First-principles data

## strontium rhodium arsenide (SrRhAs) (space group P63/mmc, no. 194)
PET-OMat-S (machine-learned potential) results
isotropic shear modulus μ (Hill approximation): 25.60 GPa
VRH Young's modulus: 68.13 GPa
stiffness matrix element C11: 131.4 GPa
stiffness matrix element C12: 87.50 GPa
stiffness matrix element C13: 33.90 GPa
stiffness matrix element C33: 77.65 GPa

## Be2GeP4Sn (space group I-4, no. 82)
PET-OMAD-S (machine-learned potential) results
isotropic shear modulus μ (Hill approximation): 50.00 GPa
VRH Young's modulus: 124.0 GPa
stiffness matrix element C11: 127.1 GPa
stiffness matrix element C12: 55.77 GPa
stiffness matrix element C13: 55.65 GPa
stiffness matrix element C33: 128.6 GPa